First-principles data

[rev-vdW-DF2] the reaction Al(CH3)Cl* → Al(CH3)* + Cl* on Al/Cu-terminated θ-CuAl2(101) (remark: this method puts whole depositions too far uphill): ΔrE for separately adsorbed species = 0.01 eV
[r2SCAN meta-GGA] amorphous InGaZnO_x (In/Ga/Zn molar ratio 3/1/1), O atom (bonded to 1 In, 1 Ga and 1 Zn; 3.48 Å from the defect) at interstitial H (charge -1; as a hydroxyl; nearest metals Zn at 2.5 Å, In at 2.6 Å, In at 2.6 Å, Ga at 2.6 Å and In at 2.9 Å) (remark: such values missed their lab check; a learned potential made the glass; metals trap two of the electrons, and in HSE06 such forms are almost never as stable as charge +1; includes a lasting rearrangement of the glass): electric quadrupole coupling constant C_Q of the O-17 nucleus = 4.36 MHz, EFG tensor asymmetry = 0.83
[BEEF-vdW on rescaled rev-vdW-DF2 geometries] one H atom filling a single Co vacancy 3.0 Å beneath the Co/Si-terminated (100) facet of CoSi, H sits at the side of the vacancy, whose formation is included (remark: the same calculation in rev-vdW-DF2 missed its lab check on pure metals; the clean slab may be magnetic): substitutional energy of H in place of Co (H from ½ H2 gas, Co to FM bulk Co) = 2.05 eV
[PW6B95-D3(BJ)//ωB97X-D3(BJ)] ligand-exchange reaction (COD)Ru(CH2CHCH2)2 + AlCl3 → (COD)Ru(CH2CHCH2)Cl + Al(CH2CHCH2)Cl2 in the gas phase, cod: 1,5-cyclooctadiene (remark: not checked against measurements): ΔrH(298 K) = 118.8 kJ/mol
[LAK on r2SCAN geometries] amorphous InGaZnO_x (In/Ga/Zn molar ratio 3/2/1), O atom (bonded to 2 Ga and 1 Zn; 3.53 Å from the defect) at an O vacancy holding one H (charge -1; as H on metal; the missing O was bonded to 2 In, 1 Ga and 1 Zn; nearest metals Ga at 1.6 Å, In at 2.1 Å, In at 2.2 Å, Zn at 2.9 Å and Zn at 3.0 Å) (remark: such values missed their lab check; a learned potential made the glass; it may ionize in a larger cell; metals trap two of the electrons, and in HSE06 such forms are almost never as stable as charge +1): electric quadrupole coupling constant C_Q of the O-17 nucleus = 5.18 MHz
[rev-vdW-DF2] Al(CH3CH(CH2)CH3)2(CH2CHCH2) adsorbed at the Al termination of Ni2Al3(10-11) (remark: this method missed its lab check on binding energies; some starts fell apart, so it may be short-lived): free energy of adsorption with harmonic vibrational contributions at 200 °C and 10 Pa = -0.96 eV, free energy of adsorption with harmonic vibrational contributions at 300 °C and 10 Pa = -0.64 eV, free energy of adsorption with harmonic vibrational contributions at 400 °C and 10 Pa = -0.32 eV
[r2SCAN meta-GGA] ZnO (P63mc) with La on 1.39% of the Zn sites (5.9×10²⁰ cm⁻³), periodic array of neutral dopants, at the undoped r2SCAN lattice, no spin-orbit coupling (remark: not checked against measurements): calculated undoped host band gap = 1.232 eV
[ωB97X-D3(BJ)] the reactant complex of the gas-phase abstraction Nb(CH3)3Cl2 + SiCl3 → Nb(CH3)3Cl + SiCl4, doublet: Nb-Cl internuclear distance for the bond broken in going from reactants to products = 2.34 Å, Mayer bond index of the Nb-Cl bond that the reaction cleaves = 1.06, d(Si–Cl) for the bond formed by the reaction = 3.23 Å, Mayer bond order of the new Si–Cl bond made by the reaction = 0.08
[r2SCAN meta-GGA] 4H-SiC [P63mc], Cd-on-C substitution, 4H polytype, hexagonal (h) C site, neutral, 2 unpaired electrons: on-site force constant of Cd along the softest direction = 17.1 eV/Å², intermediate principal on-site spring constant k_mid of cadmium = 17.1 eV/Å², largest eigenvalue of the on-site force-constant matrix of Cd = 22.7 eV/Å²
[DFT (PBEsol)] Ru [P63/mmc], ordered substitutional alloy with V occupying 1/16 of the Ru sites, neutral Ru15V cell of symmetry P-6m2, in tension along [0001], other stresses relaxed (remark: not checked against measurements; earlier instabilities weren't tested; the pure host has one before its peak): ideal tensile strength (first maximum of the true stress) = 44.3 GPa, engineering tensile strain at peak stress = 11.2 %, ideal tensile strength change (σ_alloy − σ_host)/σ_host = -7.0 %
[HSE06-D3(BJ)//r2SCAN+rVV10] NH2/NH-terminated a-Si3N4 (4.3 NH2 nm⁻², 4.3 NH nm⁻²), etch step (*N)2(*NH)Si(NH2) + HF(g) + NH3(g) → (*N)2SiF(NH2)···*NH2 + NH3(g) (HF adding across the Si-N back bond (to *NH), with NH3 as the proton's relay), at the Si that starts bonded to N at 1.71, N at 1.71, N at 1.81 and N at 1.85 Å, 1.16 nm² cell (remark: r2SCAN+rVV10 missed its lab check on barriers; a higher saddle may lie on the way; a lower path may exist; its edge-sharing tetrahedra may be unusually reactive; one patch of a glass that a learned potential made; one site of one small amorphous model; other bonds change too; the saddle covers only a later part of the step; the saddle covers only part of the step; the surface is metastable, as it has a lower form): transition-state energy relative to the adsorbed products = 2.83 eV
[transition-state theory on rev-vdW-DF2//r2SCAN+rVV10] bare monoclinic WO3(001), etch step *OH + *OH → *O + H2O(g) (H2O forming from OH and a neighbouring OH; once the site has reacted with 2 HBr), 1.08 nm² cell (remark: not checked against measurements; the initial surface may have a lower form): log10 of the rate constant for crossing the barrier (in s⁻¹) at 25 °C = -0.7, log10 of the rate constant for crossing the barrier (in s⁻¹) at 250 °C = 5.3, log10 of the rate constant for crossing the barrier (in s⁻¹) at 600 °C = 8.5
[r2SCAN on HSE06 geometries] cassiterite (SnO2), Os-on-Sn substitution, charge +1, spin 3/2, about D2h symmetry, nucleus: O with 1 Os at 1.96 Å and 2 Sn at 2.11 to 2.13 Å, 1.96 Å from the atom with the most spin, mean of 4 alike: nuclear quadrupole coupling constant of ¹⁷O = 5.88 MHz, spin-up minus spin-down electron count in the atom's Voronoi cell = 0.141 electrons
[DD-PBE0 on HSE06 geometries] alpha-quartz SiO2 [P3221], Hf-Zr pair (Hf_Si–Zr_Si), charge +1, spin 1/2, about C1 symmetry: total spin population on the Hf atoms = 0.00 electrons, total spin population on the O atoms = 1.02 electrons, total spin population on the Si atoms = 0.00 electrons, total spin population on the Zr atoms = -0.02 electrons
[HSE06 on r2SCAN geometries] 1.3×10²¹ cm⁻³ Tl-doped SiC (polytype 4H, P63mc, C-site dopant fraction 2.78%), periodic array of neutral dopants, site beside 4 Si (hexagonal), at the undoped r2SCAN lattice, site symmetry 3m, no spin-orbit coupling (remark: not checked against measurements; another form is close in energy, and other methods may prefer it): calculated mean position of the lowest impurity band in the majority spin channel within the gap above E_VBM = 1.07 eV, calculated E_min(IB, majority spin) − E_VBM for the lowest in-gap impurity band = 0.99 eV, calculated EIB,top − E_VBM for the lowest majority-spin in-gap impurity band = 1.31 eV, electron occupancy of the lowest spin-up (majority) impurity band in the gap = 100 %, localization on Tl of the lowest majority-spin impurity band in the gap = 34 %, localisation on the atoms neighbouring Tl of the lowest majority-spin in-gap impurity band = 28 %
[r2SCAN+rVV10] isolated slab with 8 metal-atom layers built from bulk P42/nmc HfO2 in the (112) orientation, indexed on a 3.6 × 3.6 × 5.2 Å cell, with 1 H2O taken up on each face per 36 Å² cell (remark: not checked against measurements; it may have no barrier to the lower form; only metastable): layer-resolved ECoN averaged over both slab faces, cation layer 1 from the surface = 5.6, layer-resolved ECoN averaged over both slab faces, cation layer 2 from the surface = 6.1, layer-resolved ECoN averaged over both slab faces, cation layer 3 from the surface = 6.7, layer-resolved ECoN averaged over both slab faces, cation layer 4 from the surface = 6.5
[G0W0@ωB97X-D3(BJ)//ωB97X-D3(BJ)] gaseous Mo(NH3), name: amminemolybdenum (remark: not checked against measurements; a ground state's spin is unsure): ionization energy of occupied level 7, counted from the highest, degenerate levels grouped = 17.7 eV, ionization energy of occupied level 8, counted from the highest, degenerate levels grouped = 28.8 eV
[r2SCAN ΔSCF on HSE06 geometries] SiO2 on the polar faces of 4H-SiC, C atom (bonded to 4 Si at 1.86 to 1.91 Å; 3.1 Å from the defect's centre; 3.8 Å into the 4H-SiC from the interface at the Si face (0001) of 4H-SiC) at a C vacancy (charge +2; 6.4 Å into the 4H-SiC from the interface at the Si face (0001) of 4H-SiC) in a stack (remark: atoms' shifts narrowly missed their lab check; one small model of the interface): C 1s binding energy minus its average over interior sites of the 4H-SiC without the defect = 0.91 eV
[HSE06 ΔSCF] amorphous Hf0.5Zr0.5O2 on amorphous SiO2, Si atom (bonded to 3 O at 1.63 to 1.68 Å and 1 Si at 2.58 Å; 1.4 Å from the defect's centre; 2.0 Å into the amorphous SiO2 from the interface) at an O vacancy (charge 0; 3.1 Å into the amorphous SiO2 from the interface) in a stack (remark: atoms' shifts narrowly missed their lab check; one small model of the interface; the frozen core made Si's shifts 12% too large in test molecules): Si 2p core-level shift relative to the same atom in the defect-free structure = -0.73 eV
[rev-vdW-DF2] bare θ-TaN(0001), ending in Ta, ordered monolayer of the phosphonic acid C4H11O3P (R-PO(OH)2 → RPO3H* + ½ H2, R = butyl), 3.36 molecules per nm², 1 per cell (remark: this kind of calculation missed its lab check; such tilts were far too large; a packing that reacted further is lower, so the layer may not last): tail tilt angle θ from the surface normal = 86 °
[HSE06 hybrid DFT] AlN, Ga-vacancy pair (Ga_Al–V_N), charge 0, spin 1/2, about C1 symmetry, nucleus: Al with 3 N at 1.87 to 1.90 Å, 3.13 Å from the atom with the most spin: ²⁷Al quadrupolar coupling constant = 11.7 MHz, asymmetry parameter of the electric-field-gradient (EFG) tensor = 0.24, spin-up minus spin-down electron count in the atom's Voronoi cell = 0.143 electrons, site-projected net spin of s character (PAW sphere) = 0.014 electrons, l = 1 component of the spin population in the atom's PAW sphere = 0.026 electrons, d contribution to the site's PAW-sphere spin magnetisation = 0.008 electrons
[RPBE ΔSCF on r2SCAN+rVV10 geometries] bare Co(0001) surface, surface Co atom (bonded to 9 Co, and to Cl of the adsorbate; level with the adsorbate-free surface's top heavy atom; one of 8 alike) beside reacted InCl3 (split into In (on Co) and 3 × Cl (on Co)), coverage 1.19 per nm² (remark: its lab check passed, but had no case like this; its calibration, in a metal, may not carry over; other products may be lower; about the mean of a spin-split line): BE(Co 2p3/2) relative to the Fermi edge with single-line experimental calibration = 778.08 eV
[LAK on r2SCAN geometries] Be-doped 3C-SiC (F-43m) with 6.25% of the Si sites substituted (3.0×10²¹ cm⁻³), periodic array of neutral dopants, at the undoped r2SCAN lattice, site symmetry -43m, no spin-orbit coupling (remark: the same calculation in HSE06 missed its lab check; another form is close in energy, and other methods may prefer it): calculated ΔEg on doping (host-like band edges) = -0.043 eV
[binary-encounter-Bethe (BEB) theory on G0W0 levels//ωB97X-D3(BJ)] gaseous MnH2, name: manganese dihydride (remark: not checked against measurements): maximum total electron-impact ionization cross section = 4.93 Å², energy of the electron-impact ionisation cross-section maximum = 68 eV
[HISS] theta-Al2O3, N-on-O substitution, on the O site with 3 Al neighbours at a mean 1.79 Å, net spin 1 μB at charge 0 and 0 μB at charge -1, in a metastable form at charge -1 (remark: such barriers missed their lab check, and real ones can be far lower): electron capture barrier Eb (classical, CCD, initial charge state q = 0) = 1.01 eV, Marcus barrier for electron capture in charge state 0 = 1.03 eV, hole capture barrier Eb (classical, CCD, initial charge state q = -1) = 1.37 eV, activation barrier for capture of a hole at charge -1, Marcus model = 1.24 eV
[DD-RSH-CAM] Si2CN4 [Aea2], K interstitial (remark: this charge state isn't settled): distance between K and its nearest neighbor N in the -1 charge state = 2.57 Å, distance between K and its nearest neighbor N in the -3 charge state = 2.67 Å
[G0W0@ωB97X-D3(BJ)//ωB97X-D3(BJ)] gaseous SnMeCl3, name: trichloro(methyl)tin (remark: not checked against measurements): ionization energy of occupied level 2, counted from the highest, degenerate levels grouped = 11.9 eV, ionization energy of occupied level 3, counted from the highest, degenerate levels grouped = 12.3 eV, ionization energy of occupied level 4, counted from the highest, degenerate levels grouped = 13.3 eV, ionization energy of occupied level 5, counted from the highest, degenerate levels grouped = 13.6 eV, ionization energy of occupied level 6, counted from the highest, degenerate levels grouped = 15.5 eV, ionization energy of occupied level 7, counted from the highest, degenerate levels grouped = 17.0 eV
[r2SCAN+rVV10//rev-vdW-DF2] H2* on Mo(110) at an acac precoverage of 2.3 nm⁻², 1.75 nm² cell, acac: acetylacetonate (remark: the same calculation in rev-vdW-DF2 missed its lab check on clean surfaces; it may split as it lands; the layer has a lower arrangement that the search missed; the clean surface's cell may differ in width): adsorption energy penalty vs. the clean surface (positive = weaker binding) = -0.11 eV
[optB88-vdW//rev-vdW-DF2] the reaction SiH2I2* → SiH2I* + I* on Si-terminated PtSi(011) (axes b < a < c) precovered with 4.4 PF3 per nm², 1.58 nm² cell (remark: the same calculation in rev-vdW-DF2 missed its lab check on clean surfaces' barriers; the layer rearranges into a lower form than its reference; an adsorbed state may be short-lived; the surface itself rearranges; the layer rearranges into a higher form than its reference, and a lower one may exist; the layer has a lower arrangement that the search missed; the search may have missed a lower arrangement of the layer): transition-state energy relative to the separately adsorbed products = 1.37 eV
[r2SCAN with HSE06 band edges] inverse spinel SnZn2O4 [P4122], F interstitial (remark: a lower state may be missing; such peaks were too low in GaN): PL peak position for radiative electron capture by the 0 charge state = 1.43 eV
[r2SCAN on HSE06 geometries] MgO, Mn-on-Mg substitution, charge +1, spin 2, about D4h symmetry, nucleus: Mg with 6 O at 2.07 to 2.11 Å, 4.24 Å from the atom with the most spin, mean of 2 alike: magnesium-25 quadrupole coupling constant eQV_zz/h = -1.94 MHz, spin-up minus spin-down electron count in the atom's Voronoi cell = 0.006 electrons
[r2SCAN on HSE06 geometries] bixbyite In2O3 [Ia-3], Cd-on-In substitution, charge +1, spin 1, on the In site with 6 O at a mean 2.19 Å, about C2 symmetry, nucleus: In with 6 O at 2.12 to 2.29 Å, 2.29 Å from the atom with the most spin, mean of 2 alike (remark: a lower, rearranged state exists): CQ(¹¹⁵In) = 172 MHz, spin-up minus spin-down electron count in the atom's Voronoi cell = -0.005 electrons